Calculated properties

Formula, Symmetry, Case, Method, Result
cadmium zinc antimonide (CdZnSb2), P212121, "temperature: 300, bands: hse06, carriers: electrons, doping: 19", "AMSET without the carriers' screening of phonons (r2SCAN's bands fitted to HSE06's, with spin-orbit coupling)", Seebeck coefficient with 10¹⁹ electrons per cm³ at 300 K by AMSET -236 μV/K; peak power factor with electrons at 300 K by AMSET 49.9 μW/(cm K²); peak power factor with electrons at 300 K by AMSET along the best axis 60.3 μW/(cm K²); ratio of the best axis's peak power factor with electrons at 300 K by AMSET to the worst axis's at that doping 1.6; peak figure of merit with electrons at 300 K for an assumed lattice 0.89
Li3Hf2Zr2Ni4In3Pb, Cm, "temperature: 300, bands: hse06, carriers: electrons, doping: 19", "AMSET without the carriers' screening of phonons (r2SCAN's bands fitted to HSE06's, with spin-orbit coupling)", Seebeck coefficient with 10¹⁹ electrons per cm³ at 300 K by AMSET -382 μV/K; peak power factor with electrons at 300 K by AMSET 54.6 μW/(cm K²); peak power factor with electrons at 300 K by AMSET along the best axis 60.4 μW/(cm K²); ratio of the best axis's peak power factor with electrons at 300 K by AMSET to the worst axis's at that doping 1.3; peak figure of merit with electrons at 300 K for an assumed lattice 0.93
LiMgPdSn-type AlCoFeTi, -, "temperature: 300, bands: hse06, carriers: electrons, doping: 19", "AMSET without the carriers' screening of phonons (r2SCAN's bands fitted to HSE06's, with spin-orbit coupling)", Seebeck coefficient with 10¹⁹ electrons per cm³ at 300 K by AMSET -477 μV/K; peak power factor with electrons at 300 K by AMSET 114.0 μW/(cm K²); peak power factor with electrons at 300 K by AMSET along the best axis 114.0 μW/(cm K²); ratio of the best axis's peak power factor with electrons at 300 K by AMSET to the worst axis's at that doping 1.0; peak figure of merit with electrons at 300 K for an assumed lattice 1.79
gallium oxide (Ga2O3), Ia-3, "temperature: 300, bands: hse06, carriers: electrons, doping: 19", "AMSET (r2SCAN's bands fitted to HSE06's, with spin-orbit coupling)", Seebeck coefficient with 10¹⁹ electrons per cm³ at 300 K by AMSET -114 μV/K; peak power factor with electrons at 300 K by AMSET 4.3 μW/(cm K²); peak power factor with electrons at 300 K by AMSET along the best axis 4.3 μW/(cm K²); ratio of the best axis's peak power factor with electrons at 300 K by AMSET to the worst axis's at that doping 1.0; peak figure of merit with electrons at 300 K for an assumed lattice 0.12
perovskite-type CdGeO3, -, "temperature: 300, bands: hse06, carriers: electrons, doping: 19", "AMSET (r2SCAN's bands fitted to HSE06's, with spin-orbit coupling)", Seebeck coefficient with 10¹⁹ electrons per cm³ at 300 K by AMSET -97 μV/K; peak power factor with electrons at 300 K by AMSET 3.4 μW/(cm K²); peak power factor with electrons at 300 K by AMSET along the best axis 3.4 μW/(cm K²); ratio of the best axis's peak power factor with electrons at 300 K by AMSET to the worst axis's at that doping 1.0; peak figure of merit with electrons at 300 K for an assumed lattice 0.10
magnesium cadmium antimonide (MgCdSb2), P212121, "temperature: 300, bands: hse06, carriers: electrons, doping: 19", "AMSET without the carriers' screening of phonons (r2SCAN's bands fitted to HSE06's, with spin-orbit coupling)", Seebeck coefficient with 10¹⁹ electrons per cm³ at 300 K by AMSET -275 μV/K; peak power factor with electrons at 300 K by AMSET 27.8 μW/(cm K²); peak power factor with electrons at 300 K by AMSET along the best axis 32.6 μW/(cm K²); ratio of the best axis's peak power factor with electrons at 300 K by AMSET to the worst axis's at that doping 1.7; peak figure of merit with electrons at 300 K for an assumed lattice 0.58
rubidium copper vanadium telluride (RbCu2VTe4), Ama2, "temperature: 300, bands: hse06, carriers: electrons, doping: 19", "AMSET without the carriers' screening of phonons (r2SCAN's bands fitted to HSE06's, with spin-orbit coupling)", Seebeck coefficient with 10¹⁹ electrons per cm³ at 300 K by AMSET -402 μV/K; peak power factor with electrons at 300 K by AMSET 2.7 μW/(cm K²); peak power factor with electrons at 300 K by AMSET along the best axis 4.8 μW/(cm K²); ratio of the best axis's peak power factor with electrons at 300 K by AMSET to the worst axis's at that doping 3.8; peak figure of merit with electrons at 300 K for an assumed lattice 0.08
barium zirconium nitride (BaZrN2), P4/nmm, "temperature: 300, bands: hse06, carriers: electrons, doping: 19", "AMSET without the carriers' screening of phonons (r2SCAN's bands fitted to HSE06's, with spin-orbit coupling)", Seebeck coefficient with 10¹⁹ electrons per cm³ at 300 K by AMSET -216 μV/K; peak power factor with electrons at 300 K by AMSET 3.4 μW/(cm K²); peak power factor with electrons at 300 K by AMSET along the best axis 5.0 μW/(cm K²); ratio of the best axis's peak power factor with electrons at 300 K by AMSET to the worst axis's at that doping 1000; peak figure of merit with electrons at 300 K for an assumed lattice 0.10
TaHfCu6Te7I, R3m, "temperature: 300, bands: hse06, carriers: electrons, doping: 19", "AMSET without the carriers' screening of phonons (r2SCAN's bands fitted to HSE06's, with spin-orbit coupling)", Seebeck coefficient with 10¹⁹ electrons per cm³ at 300 K by AMSET -464 μV/K; peak power factor with electrons at 300 K by AMSET 14.5 μW/(cm K²); peak power factor with electrons at 300 K by AMSET along the best axis 15.6 μW/(cm K²); ratio of the best axis's peak power factor with electrons at 300 K by AMSET to the worst axis's at that doping 1.1; peak figure of merit with electrons at 300 K for an assumed lattice 0.37
rubidium copper tantalum telluride (RbCu2TaTe4), Pma2, "temperature: 300, bands: hse06, carriers: electrons, doping: 19", "AMSET without the carriers' screening of phonons (r2SCAN's bands fitted to HSE06's, with spin-orbit coupling)", Seebeck coefficient with 10¹⁹ electrons per cm³ at 300 K by AMSET -301 μV/K; peak power factor with electrons at 300 K by AMSET 2.4 μW/(cm K²); peak power factor with electrons at 300 K by AMSET along the best axis 2.9 μW/(cm K²); ratio of the best axis's peak power factor with electrons at 300 K by AMSET to the worst axis's at that doping 2.0; peak figure of merit with electrons at 300 K for an assumed lattice 0.06
ZnAs, P21/c, "temperature: 300, bands: hse06, carriers: electrons, doping: 19", "AMSET without the carriers' screening of phonons (r2SCAN's bands fitted to HSE06's, with spin-orbit coupling)", Seebeck coefficient with 10¹⁹ electrons per cm³ at 300 K by AMSET -106 μV/K; peak power factor with electrons at 300 K by AMSET 13.7 μW/(cm K²); peak power factor with electrons at 300 K by AMSET along the best axis 14.5 μW/(cm K²); ratio of the best axis's peak power factor with electrons at 300 K by AMSET to the worst axis's at that doping 1.2; peak figure of merit with electrons at 300 K for an assumed lattice 0.30
ZnAg2SiTe4, I-4, "temperature: 300, bands: hse06, carriers: electrons, doping: 19", "AMSET without the carriers' screening of phonons (r2SCAN's bands fitted to HSE06's, with spin-orbit coupling)", Seebeck coefficient with 10¹⁹ electrons per cm³ at 300 K by AMSET -205 μV/K; peak power factor with electrons at 300 K by AMSET 11.3 μW/(cm K²); peak power factor with electrons at 300 K by AMSET along the best axis 12.9 μW/(cm K²); ratio of the best axis's peak power factor with electrons at 300 K by AMSET to the worst axis's at that doping 1.6; peak figure of merit with electrons at 300 K for an assumed lattice 0.28
Mg4Sb2Te, R-3m, "temperature: 300, bands: hse06, carriers: electrons, doping: 19", "AMSET without the carriers' screening of phonons (r2SCAN's bands fitted to HSE06's, with spin-orbit coupling)", Seebeck coefficient with 10¹⁹ electrons per cm³ at 300 K by AMSET -216 μV/K; peak power factor with electrons at 300 K by AMSET 7.6 μW/(cm K²); peak power factor with electrons at 300 K by AMSET along the best axis 10.1 μW/(cm K²); ratio of the best axis's peak power factor with electrons at 300 K by AMSET to the worst axis's at that doping 3.5; peak figure of merit with electrons at 300 K for an assumed lattice 0.19
intermetallic Sr2CuBi, Fm-3m, "temperature: 300, bands: hse06, carriers: electrons, doping: 19", "AMSET without the carriers' screening of phonons (r2SCAN's bands fitted to HSE06's, with spin-orbit coupling)", Seebeck coefficient with 10¹⁹ electrons per cm³ at 300 K by AMSET -311 μV/K; ratio of the best axis's peak power factor with electrons at 300 K by AMSET to the worst axis's at that doping 1.0
Ge3O3N2, Cmc21, "temperature: 300, bands: hse06, carriers: electrons, doping: 19", "AMSET (r2SCAN's bands fitted to HSE06's, with spin-orbit coupling)", Seebeck coefficient with 10¹⁹ electrons per cm³ at 300 K by AMSET -161 μV/K; peak power factor with electrons at 300 K by AMSET 3.6 μW/(cm K²); peak power factor with electrons at 300 K by AMSET along the best axis 3.8 μW/(cm K²); ratio of the best axis's peak power factor with electrons at 300 K by AMSET to the worst axis's at that doping 1.2; peak figure of merit with electrons at 300 K for an assumed lattice 0.10
marcasite-type RuAs2, Pnnm, "temperature: 300, bands: hse06, carriers: electrons, doping: 19", "AMSET without the carriers' screening of phonons (r2SCAN's bands fitted to HSE06's, with spin-orbit coupling)", Seebeck coefficient with 10¹⁹ electrons per cm³ at 300 K by AMSET -284 μV/K; peak power factor with electrons at 300 K by AMSET 19.0 μW/(cm K²); peak power factor with electrons at 300 K by AMSET along the best axis 24.9 μW/(cm K²); ratio of the best axis's peak power factor with electrons at 300 K by AMSET to the worst axis's at that doping 2.5; peak figure of merit with electrons at 300 K for an assumed lattice 0.41